At the DFT-r2SCAN level, VMn4Co10Si5 [R-3m] shows an elastic stiffness constant C11 of 425 GPa, an elastic stiffness constant C12 of 151 GPa, an elastic stiffness constant C13 of 125 GPa, an elastic stiffness constant C33 of 454 GPa, an elastic stiffness constant C44 of 112 GPa and an elastic stiffness constant C14 of -35.0 GPa. At the DFT-r2SCAN level, tetragonal Nb₂FeRu₅B₂ [#127] shows a mean Bader charge on niobium atoms of 1.39 e, a mean Bader charge on iron atoms of 0.48 e, a mean Bader charge on ruthenium atoms of -0.54 e and a mean Bader charge on boron atoms of -0.29 e. At the DFT-r2SCAN level, monoclinic La₇CoAu₂ [#15] shows a mean atomic volume of 29.1 A^3/atom. At the DFT-r2SCAN level, orthorhombic Ba₄Ag₃Sn [#25] shows a DOS(EF) of 0.65 per eV per atom.